At the r2SCAN level, a (110) film of RuNiAl2 (thickness ~10 Å, Si replacing the outermost Al atoms) shows an electronic DOS in a window of about ±0.2 eV centered on the Fermi energy of 0.252 states/eV per atom.